vdW-DF-cx run on Ti3GaN (space group R-3m) finished: calculated band gap E_g = 0.0 eV